First-principles data

Within PET-OMAD-S (machine-learned potential), BeSiSb2 (#122) is found to have a formation energy of 0.1 eV per atom.
Within HSE06, VH4O2Cl2 (#12) (remark: not the ground state) is found to have a V/N of 14 Å3/atom.